According to hybrid DFT (HSE06), oxygen replacing nitrogen (site 2 of 4) in Sc5InN6 [Pmmm] (1 out of 12) has a computed E_gap (HOMO-LUMO) of 0.000 eV.
According to HSE06+D3, InGaSTe [P-3m1] has a unit-cell edge length a of 3.947 Å, a lattice constant c of 16.90 Å, a calculated density of 5.013 g/cm³, a mean nearest-neighbour distance of 2.570 Å and an average layer spacing d_avg of 8.450 Å.
At the hybrid DFT (HSE06) level, the (010) K2ThAu2Te4 surface [C2/m] (film thickness 9.1 Å) shows a specific surface energy of 0.5 J m⁻².
At the hybrid DFT (HSE06) level, the (100) GaAl4As3Sb2 surface [I-4m2] (film thickness 6.2 Å) shows a conduction band minimum below the vacuum level of 4.8 eV.
At the hybrid DFT (HSE06) level, a film, in (010) orientation, of CaAgGe2 (~8 Å thick, indexed on the ordered crystal's axes) shows a DOS near E_F (about ±0.2 eV) of 0.375 states/eV per atom.
According to DFT (r2SCAN), the (110) CoCu8 surface [I4/mmm] (film thickness 10.6 Å) has a DOS near E_F (about ±0.2 eV) of 0.365 states/eV per atom, a spin polarization near the Fermi level of -17.47 % and a maximum local spin moment of 1.855 μ_B.
At the hybrid DFT (HSE06) level, aluminum replacing zinc (next to 3 In and 6 La) in LaZnIn [P31m] (1 out of 9) shows a DOS near E_F (about ±0.4 eV) of 0.518 states/eV per atom.
According to DFT (PBEsol), the (10-10) barium zirconium oxide surface [R-3c] (film thickness 5.1 Å) has a conduction band minimum below the vacuum level of 1.4 eV.
At the DFT (PBEsol) level, LiMgH3 [R-3] shows a lowest optical-branch frequency at the BZ center (negative for an imaginary mode) of 181.6 cm-1, a mean electronic dielectric constant ε_∞ of 4.123, a n_avg (long-wavelength limit, mean over directions) of 2.031 and an optical anisotropy Δn (n_e − n_o) of -0.003.
At the DFT (r2SCAN) level, the (100) surface of Sc5Co [C2/m] (15.2 Å film) shows a DOS near E_F (about ±0.2 eV) of 1.271 states/eV per atom.
At the DFT (PBEsol) level, MgRh2PdB [P2/m] shows a DOS near E_F (about ±0.4 eV) of 0.766 states/eV per atom.
At the DFT (r2SCAN) level, Pt4Pd4Zn [I4/mmm] shows an enthalpy of formation of -0.2 eV/atom.